crystal & system & theory & ionization potential [eV] \\
\hline
Hf2TiSe6 & neutral Hf-on-Ti antisite in a sheet, 36-atom cell & optB86b-vdW & 5.57 \\